First-principles data

Mn6Rh5Pd (Cmmm), (010) slab, film thickness 19.1 Å by r2SCAN => work function 4.43 eV
Y2RhNiAl (Imm2) by HSE06 => theoretical band gap E_g 0.00 eV
Sn2ZnO3 (Pmn21), two-dimensional structure, N = 2 layers by HLE16 => electron affinity (EA) 3.34 eV
SrInP (Pnma), (100) surface, 3.7 Å film by PBEsol => electron affinity (EA) 3.24 eV
TaW4Mo4 (I4/mmm), (100) slab, film thickness 4.7 Å by r2SCAN+SOC => density of states N(E) averaged over approximately E_F ± 0.2 eV 1.699 states/eV per atom
Au3In3Sb (R-3), (0001) slab, film thickness 11.2 Å by PBEsol (remark: doubtful) => density of states N(E) averaged over approximately E_F ± 0.2 eV 0.381 states/eV per atom
Sr2PdCuAs2 (P-6m2), Ca substituting for Sr, 1 in 8 by r2SCAN => cell parameter a 4.251 Å, cell length c 8.745 Å, average nearest-neighbor distance at the 12-coordinate dopant site 3.259 Å, per-atom volume change ΔV/V_0 -1.202 %
Ge4SeTe3 (Pm), neutral tellurium vacancy (site 2 of 2), 32-atom host supercell, chemical potentials taken from the elemental phases by PET-OMat-S (machine-learned potential) => defect formation enthalpy ΔH_f 1.98 eV
Ca3Bi3As2PSeS2 (P1) by MACE-MPA-0 (machine-learned potential) => transverse wave speed c_T in a polycrystalline solid 2.267 km s⁻¹, Debye temperature from elastic constants 251.5 K
CrPt5P (P4/mmm), substitutional cobalt on the chromium site, 1/4 substitution by PBEsol => density of states N(E) averaged over approximately E_F ± 0.4 eV 0.776 states/eV per atom, spin polarization around the Fermi energy 34.58 %, total spin moment m_s of the cell 12.13 Bohr magnetons, largest on-site spin moment 2.993 Bohr magnetons
In3GaS4Te2 (Cm), substitutional nitrogen on the sulfur site (site 4 of 4), 1/12 substitution by PBEsol => substitution energy 2.67 eV
SnTiO3 (P-1), substitutional lead on the tin site, 1/6 substitution by N12 => substitution energy 0.11 eV
Ta2CoNi5Al4 (I4/mmm) by LDA (remark: doubtful: it includes the strain energy of another functional's geometry) => E_form -0.54 eV atom⁻¹
Zr2Se3Te, neutral selenium antisite on the tellurium site in a sheet, 36-atom host supercell, chemical potentials taken from the elemental phases by PET-OMat-S (machine-learned potential) => defect formation enthalpy ΔH_f -0.70 eV
Nb2RuB2 (P4/mnc), substitutional carbon on the boron site, 1/16 substitution by PET-OMat-S (machine-learned potential) => substitution energy 1.40 eV
Mg3AuN (Pm-3m), substitutional oxygen on the nitrogen site, 1/8 substitution by LDA (remark: doubtful: it includes the strain energy of another functional's geometry) => substitution energy -2.93 eV